{"formula": "Cu2HgSiTe2S2", "sg": "C2", "case": "Fe on Cu's site", "xc": "r2SCAN with HSE06 band edges", "ZPL energy for hole capture by the 0 charge state [eV]": 0.82, "lattice relaxation energy for hole capture by the 0 charge state [eV]": 0.12, "emission peak energy for radiative hole capture in charge state 0 [eV]": 0.70, "spectral width of the emission at T = 300 K (h⁺ capture, initial q = 0) [eV]": 0.19}
{"formula": "Th2O(PO4)2", "sg": "Cmce", "case": "Gd on Th's site", "xc": "r2SCAN with HSE06 band edges", "0–0 transition energy for electron capture starting from charge state 0 [eV]": 5.46, "reorganisation energy λ for electron capture by a centre of charge 0 [eV]": 1.70, "⟨ħω⟩ (e⁻ capture, initial q = 0) [meV]": 50, "lower-bound Huang-Rhys factor for capture of an electron by the defect with charge 0": 33.6, "configuration-coordinate crossing-point barrier for electron capture by the 0 charge state [eV]": 2.08, "peak emission energy Eem for electron capture at charge 0 (if radiative) [eV]": 3.76}
{"formula": "beta-Si3N4", "sg": "P63/m", "case": "Ga on Si's site", "xc": "r2SCAN with HSE06 band edges", "remark": "further charges may be stable", "0–0 transition energy for electron capture starting from charge state 0 [eV]": 4.87, "reorganisation energy λ for electron capture by a centre of charge 0 [eV]": 0.68, "⟨ħω⟩ (e⁻ capture, initial q = 0) [meV]": 90, "lower-bound Huang-Rhys factor for capture of an electron by the defect with charge 0": 7.5, "configuration-coordinate crossing-point barrier for electron capture by the 0 charge state [eV]": 6.51, "peak emission energy Eem for electron capture at charge 0 (if radiative) [eV]": 4.20}
{"formula": "Cd2 Se1 Te2 Zn1", "sg": "Cmc2₁", "case": "cadmium vacancy defect (Vac_Cd)", "xc": "r2SCAN+rVV10 with HSE06 band edges", "remark": "further charges may be stable", "0–0 transition energy for electron capture starting from charge state -1 [eV]": 1.01, "reorganisation energy λ for electron capture by a centre of charge -1 [eV]": 0.33, "⟨ħω⟩ (e⁻ capture, initial q = -1) [meV]": 13, "lower-bound Huang-Rhys factor for capture of an electron by the defect with charge -1": 24.7, "configuration-coordinate crossing-point barrier for electron capture by the -1 charge state [eV]": 0.35, "peak emission energy Eem for electron capture at charge -1 (if radiative) [eV]": 0.68}